DFT results

Crystal, Case, Method, Remark, Lower-bound estimate of the decadic logarithm of the uptake-rate ratio of oxidised Ru to SiOCH at 150 °C, Lower-bound estimate of the decadic logarithm of the uptake-rate ratio of oxidised Ru to SiOCH at 250 °C, Lower-bound estimate of the decadic logarithm of the uptake-rate ratio of oxidised Ru to SiOCH at 350 °C, Upper limit of log10 of the uptake rate on oxidised Ru over that on SiOCH at 150 °C, Upper limit of log10 of the uptake rate on oxidised Ru over that on SiOCH at 250 °C, Upper limit of log10 of the uptake rate on oxidised Ru over that on SiOCH at 350 °C
"disordered RuO2 layer on Ru(0001), with 3.8 OH per nm² (a model of ruthenium's native oxide) versus methylated amorphous SiO2 (a model of SiOCH), with 2.8 Si-CH3 and 1.4 OH per nm²", "initial uptake of bis(ethylcyclopentadienyl)ruthenium with no inhibitor, precursor supplied at 10 Pa", transition-state theory on rev-vdW-DF2//r²SCAN+rVV10 (no better than guessing on published processes), "this method missed its lab check on sticking probabilities; first steps on ideal surfaces, not a film's selectivity; one patch of a glass that a learned potential made; the limits are for a further step that takes 1 s or no time; the slab may have a lower form; this approach missed its lab check on selectivity; uptake on SiOCH may be too high; uptake on oxidised Ru is rough", 16.8, 13.3, 8.3, 19.8, 15.1, 12.0